Q: What does PBEsol ΔSCF on r2SCAN+rVV10 geometries give for a surface Ga atom (bonded to 3 O, and to O of the adsorbate; 1.2 Å below the adsorbate-free surface's top heavy atom) beside intact adsorbed AlMe2(OiPr) on OH-terminated amorphous InGaZnO4 (6.9 OH nm⁻²) (θ = 0.86 nm⁻²) (remark: its lab check passed, but had no case like this; one small patch, and a learned potential made the glass; the surface is metastable, as it has a lower form; a bond of the surface opens)?
A: The core-level Ga 2p3/2 binding-energy shift (relative to the substrate's own line) is 0.60 eV.